According to PBEsol on HSE06 geometries, Zr on Si's site next to a vacancy of O in α-quartz SiO2 [P3221] (charge -1, spin 1/2, about C1 symmetry, nucleus: O with 2 Si at 1.59 to 1.68 Å, 3.81 Å from the atom with the most spin) has an isotropic ¹⁷O hyperfine coupling a of -19.0 MHz, an axial ¹⁷O hyperfine coupling b (A∥ = a + 2b) of -1.83 MHz, a quadrupole coupling eQVzz/h of ¹⁷O of -4.74 MHz and a net spin on the atom (in its Voronoi cell) of 0.018 electrons.